Calculated properties

DFT (r2SCAN) predicts that W at the coincidence interface between Ru(0001) and bcc Ta(110) (substituting on the most compressed Ru site, one solute atom per 0.76 nm², matched at 6:5 surface cells, rotated by 19.5°, Ta strained by 0.2% and -1.8%) (remark: not checked against measurements; an idealized interface, with no sites tried inside the Ta) has a segregation energy from substitutional solution in bulk ruthenium (negative when the solute is bound) of 0.03 eV.
DFT (r2SCAN) predicts that S solute at the (101̄1)[12̄10] symmetrical tilt grain boundary in hcp Ru (one segregated atom for every 0.66 nm² of boundary) (remark: this method missed its lab check) has a min E_seg vs. substitutional solute in bulk Ru (E_seg < 0: segregation favored) of -1.06 eV.
DFT (r2SCAN) predicts that Mg at the coincidence interface of Ru(0001) with β-Si3N4(0001) (substituting for Ru on the interface plane, one solute atom per 1.58 nm², matched at 25:3 surface cells, rotated by 30°, Si3N4 strained by 2.6% and 2.6%) (remark: not checked against measurements; an idealized interface, with no sites tried inside the Si3N4) has a segregation energy from substitutional solution in bulk ruthenium (negative when the solute is bound) of -1.97 eV.
DFT (r2SCAN) gives Co at the coincidence interface of Ru(0001) with Ta-terminated WC-type TaN(0001) (substituting on the most compressed Ru site, one solute atom per 1.01 nm², matched at 16:13 surface cells, rotated by 13.9°, TaN strained by 2.2% and 2.2%) (remark: not checked against measurements; an idealized interface, with no sites tried inside the TaN) a segregation energy from substitutional solution in bulk ruthenium (negative when the solute is bound) of -0.19 eV.